DFT results

According to HISS, ordered Mg0.5Cd0.5SiP2 (space group I-4) ((001)-plane biaxial strain: +1.2%) has a calculated minimum vertical band gap of 2.264 eV, a strain energy of 1.962 meV atom⁻¹ and a ⟨σ∥⟩ (tension positive) of 1.245 GPa. At the HSEsol level, Ga3AlP4 (space group R3m) (-2.4% uniaxial strain along [0001]) shows a calculated minimum vertical band gap of 2.198 eV.